DFT results

crystal; symmetry; system; functional; remark; result
tetragonal Pb2SeTe(100); I41/amd, tetragonal; slab thickness = 6.3 Å; hybrid DFT (HSE06); -; "⟨d_NN⟩ 2.904 Å; vertical distance between the film's topmost and bottommost nuclei 3.442 Å; closest atom–atom distance 2.805 Å"
rhombohedral indium(II) sulfide; R-3m, rhombohedral; isolated sheet, 4-layer; HSE06+D3; -; "⟨d_NN⟩ 2.517 Å; thickness between the outermost atoms 30.10 Å; mean spacing of neighbouring layers 8.331 Å"
monoclinic Ta3WMo(010); C2/m, monoclinic; slab thickness = 4.5 Å; DFT (r2SCAN); -; "⟨d_NN⟩ 2.603 Å; vertical distance between the film's topmost and bottommost nuclei 2.275 Å; closest atom–atom distance 2.583 Å"
orthorhombic Mg2CuNiGe2(010); Ibam, orthorhombic; slab thickness = 12.3 Å; DFT (r2SCAN); -; "⟨d_NN⟩ 2.527 Å; vertical distance between the film's topmost and bottommost nuclei 9.845 Å; closest atom–atom distance 2.412 Å"
wolframite-type scandium orthoniobate(010); P2/c, monoclinic; slab thickness = 5.7 Å; hybrid DFT (HSE06); -; "⟨d_NN⟩ 1.880 Å; vertical distance between the film's topmost and bottommost nuclei 4.462 Å; closest atom–atom distance 1.829 Å"
η-trimanganese dinitride(101); -; slab thickness = 10.9 Å; DFT (r2SCAN); not the ground state; "⟨d_NN⟩ 1.966 Å; vertical distance between the film's topmost and bottommost nuclei 10.22 Å; closest atom–atom distance 1.899 Å"
orthorhombic TiCoAs(010); Pnma, orthorhombic; slab thickness = 3.7 Å; DFT (r2SCAN); -; "⟨d_NN⟩ 2.355 Å; vertical distance between the film's topmost and bottommost nuclei 2.638 Å; closest atom–atom distance 2.354 Å"
triclinic ScSeS(100); P-1, triclinic; slab thickness = 11.2 Å; hybrid DFT (HSE06); -; "⟨d_NN⟩ 2.439 Å; vertical distance between the film's topmost and bottommost nuclei 9.999 Å; closest atom–atom distance 2.377 Å"
hexagonal Zr4RuAlC2(11-20); P-6m2, hexagonal; slab thickness = 4.9 Å; DFT (r2SCAN); -; "⟨d_NN⟩ 2.310 Å; vertical distance between the film's topmost and bottommost nuclei 3.176 Å; closest atom–atom distance 2.137 Å"
monoclinic ZrS2Br2; C2/m, monoclinic; isolated sheet, 1 ML; HSE06+D3; -; "⟨d_NN⟩ 2.419 Å; thickness between the outermost atoms 3.945 Å; lattice parameter a 6.774 Å; b-axis lattice constant 12.04 Å"
Zr2CuZn6; -; (0001) thin film, ~11 Å thick, indexed on the ordered crystal's axes, outermost Zn replaced by Hg; DFT (PBEsol); -; "⟨d_NN⟩ 2.593 Å; thickness between the outermost atoms 9.863 Å; shortest interatomic distance between a substituted site and the remainder of the film 2.708 Å"
Ta2Nb; -; (10-10) thin film, approximately 12 Å thick, {211} in cubic notation, with chromium replacing the outermost tantalum; DFT (PBEsol); -; "⟨d_NN⟩ 2.629 Å; thickness between the outermost atoms 9.873 Å; shortest interatomic distance between a substituted site and the remainder of the film 2.466 Å"
Nb2V3Mo2; R-3m; (0001) surface, 18.7 Å film; DFT (r2SCAN); -; "⟨d_NN⟩ 2.589 Å; vertical distance between the film's topmost and bottommost nuclei 17.21 Å; closest atom–atom distance 2.341 Å"
rhombohedral AgTlO2(11-20); R-3m, rhombohedral; slab thickness = 3.4 Å; DFT (r2SCAN); -; "⟨d_NN⟩ 2.058 Å; vertical distance between the film's topmost and bottommost nuclei 1.746 Å; closest atom–atom distance 2.055 Å"
tetragonal CaAg4P2(001); P42/mnm, tetragonal; slab thickness = 6.1 Å; DFT (r2SCAN); -; "⟨d_NN⟩ 2.537 Å; vertical distance between the film's topmost and bottommost nuclei 4.645 Å; closest atom–atom distance 2.459 Å"
rhombohedral KScS2(11-20); R-3m, rhombohedral; slab thickness = 3.8 Å; hybrid DFT (HSE06); -; "⟨d_NN⟩ 2.636 Å; vertical distance between the film's topmost and bottommost nuclei 2.454 Å; closest atom–atom distance 2.438 Å"
tetragonal PdGaAl(100); I4mm, tetragonal; slab thickness = 6.7 Å; DFT (r2SCAN); -; "⟨d_NN⟩ 2.578 Å; vertical distance between the film's topmost and bottommost nuclei 5.296 Å; closest atom–atom distance 2.550 Å"
orthorhombic YAu3(001); Pmmn, orthorhombic; slab thickness = 15.3 Å; DFT (PBEsol); -; "⟨d_NN⟩ 2.884 Å; vertical distance between the film's topmost and bottommost nuclei 13.20 Å; closest atom–atom distance 2.836 Å"
tetragonal Ti3Ru2Pt(101); P4/mmm, tetragonal; slab thickness = 11.7 Å; DFT (r2SCAN); -; "⟨d_NN⟩ 2.570 Å; vertical distance between the film's topmost and bottommost nuclei 10.46 Å; closest atom–atom distance 2.391 Å"
Au2Ga5; -; (001) film, about 10 Å thick (on the ordered crystal's own axes), with Hg for the outermost Au; DFT (PBEsol); -; "⟨d_NN⟩ 2.609 Å; thickness between the outermost atoms 8.302 Å; shortest interatomic distance between a substituted site and the remainder of the film 2.680 Å"
tetragonal LaRhNP(100); P4/nmm, tetragonal; slab thickness = 5.8 Å; DFT (r2SCAN); -; "⟨d_NN⟩ 2.014 Å; vertical distance between the film's topmost and bottommost nuclei 4.116 Å; closest atom–atom distance 1.675 Å"
IrNi2Sb6; P-31m; (10-10) surface, 11.5 Å film; DFT (r2SCAN); -; "⟨d_NN⟩ 2.502 Å; vertical distance between the film's topmost and bottommost nuclei 9.577 Å; closest atom–atom distance 2.441 Å"
monoclinic Ca4PdIn(001); C2/c, monoclinic; slab thickness = 8.4 Å; DFT (r2SCAN); -; "⟨d_NN⟩ 2.980 Å; vertical distance between the film's topmost and bottommost nuclei 7.921 Å; closest atom–atom distance 2.786 Å"
triclinic CsGeTaS5(100); P-1, triclinic; slab thickness = 13.2 Å; hybrid DFT (HSE06); -; "⟨d_NN⟩ 2.392 Å; vertical distance between the film's topmost and bottommost nuclei 12.17 Å; closest atom–atom distance 2.194 Å"
monoclinic Hf3Ti2S2Se8; C2/m, monoclinic; isolated sheet, 2-layer; r2SCAN+D3(BJ); -; "⟨d_NN⟩ 2.548 Å; thickness between the outermost atoms 9.314 Å; mean spacing of neighbouring layers 6.111 Å"
monoclinic Hf2Ta2C3(001); C2/m, monoclinic; slab thickness = 15.9 Å; DFT (r2SCAN); -; "⟨d_NN⟩ 2.162 Å; vertical distance between the film's topmost and bottommost nuclei 14.19 Å; closest atom–atom distance 2.015 Å"
CuBiO3; P21/c; (001) surface, 4.2 Å film; hybrid DFT (HSE06); -; "⟨d_NN⟩ 1.873 Å; vertical distance between the film's topmost and bottommost nuclei 2.762 Å; closest atom–atom distance 1.784 Å"
orthorhombic TaSn2(100); Fddd, orthorhombic; slab thickness = 8.4 Å; DFT (r2SCAN); -; "⟨d_NN⟩ 2.805 Å; vertical distance between the film's topmost and bottommost nuclei 7.232 Å; closest atom–atom distance 2.746 Å"
rhombohedral AgIn12Bi6(0001); R-3, rhombohedral; slab thickness = 9.2 Å; DFT (PBEsol); doubtful: the cells may differ in a second way, such as a distortion that only some of them made, so their differences needn't come from the stated change; "⟨d_NN⟩ 3.011 Å; closest atom–atom distance 2.924 Å"
monoclinic SbSeCl; P21/m, monoclinic; isolated sheet, 1 ML; rVV10; -; "⟨d_NN⟩ 2.813 Å; thickness between the outermost atoms 3.462 Å; lattice parameter a 4.050 Å; b-axis lattice constant 6.985 Å"
Al4N3P; P3m1; (11-20) surface, 8.2 Å film; DFT (r2SCAN); -; "⟨d_NN⟩ 1.901 Å; vertical distance between the film's topmost and bottommost nuclei 8.088 Å; closest atom–atom distance 1.767 Å"
CsRbCaCl4; -; (100) thin film, around 8 angstroms thick, outermost calcium swapped out for cadmium; DFT (PBEsol); -; "⟨d_NN⟩ 2.816 Å; thickness between the outermost atoms 5.451 Å; shortest interatomic distance between a substituted site and the remainder of the film 2.510 Å"